Computed values

compound; symmetry; theory; remark; result; expt.
SiO2: α-quartz with 2 F and 2 H added, and 1 O removed, in charge state +2, structure 11c515; -; our DFT code (PBEsol); -; relative energy (starting structure = 0) -1.23 eV; -
delafossite copper gallium oxide; -; r2SCAN; -; "theoretical density 6.30 g/cm3; crystal binding energy relative to isolated atoms 4.61 eV per atom"; density = 6.034 g/cm³ (X-ray)
Sr2IrI2; P-3m1; rev-vdW-DF2; -; formation enthalpy -0.68 eV per atom; -
Ge(111) with mixed Br/Cl/NH2 termination (1/3 ML each) under +0.5% strain; -; PBEsol; counted from the hydrogen-terminated face; additional surface stress -0.377 N/m; -
Cu2CdO4; I41/amd; r2SCAN; -; volume 12.2 Å³ per atom; -
orthorhombic magnesium germanium nitride; Pna21; r2SCAN; -; formation enthalpy -0.69 eV per atom; -
WS2 with 34% WSe2, doped with 10^20.7 cm⁻³ Nb, grown at 1100 °C with anion share 0.72; -; VASP (PBEsol with hybrid band edges); -; "common logarithm of the number of holes per cubic centimeter 20.70; log₁₀ solid solubility (cm⁻³) 20.60; chemical potential excess over saturation 0.0652 eV"; -
InP doped with cadmium to 5.5×10¹⁶ cm⁻³ and strained by +0.22%; -; VASP (PBEsol); the next with an even envelope; energy gap to the next level 8.66 meV; -